magnesium manganese selenide MgMn3Se4 (Pmn21); HSE06 hybrid DFT; theoretical band gap 3.18 eV
CsBaNpO4 (I4mm); r2SCAN+U; theoretical band gap 1.48 eV
cesium silver fluoride Cs3AgF7 (P4/mbm); HSE06 hybrid DFT; theoretical band gap 1.09 eV
HfPd4Au3 intermetallic (P4/mmm); r2SCAN meta-GGA; theoretical band gap 0.00 eV
potassium yttrium scandium sulfide K3Y2ScS6 (C2/m); HSE06 hybrid DFT; theoretical band gap 3.11 eV
YAg2SnCl8 (P2/m); r2SCAN+rVV10; theoretical band gap 0.00 eV
CaAlSiH (P3m1); HSE06 hybrid DFT; theoretical band gap 0.89 eV
lithium nickel uranium selenide LiNiUSe3 (P21/m); r2SCAN meta-GGA; theoretical band gap 0.00 eV
Ba2AuIn4Sn3 intermetallic (P-4m2); r2SCAN meta-GGA; theoretical band gap 0.00 eV
C6H5AgN2O2S (P212121); HSE06 hybrid DFT; theoretical band gap 3.40 eV
C14H16O5 (P-1); HSE06 hybrid DFT; theoretical band gap 4.44 eV
HfNb3(PO4)6 (R3); HSE06 hybrid DFT; theoretical band gap 0.90 eV